crystal  case  theory  remark  ¹⁷O quadrupolar coupling constant C_Q [MHz]  asymmetry η_Q of the quadrupole coupling tensor
underdense amorphous InGaZnO4 of density 5.53 g/cm³  O atom (bonded to 1 In, 1 Ga and 1 Zn at 1.81 to 2.10 Å) (the higher in coupling of 2 such), pristine, quenched model 1  r2SCAN  such values missed their lab check; a learned potential made the glass  5.02  0.27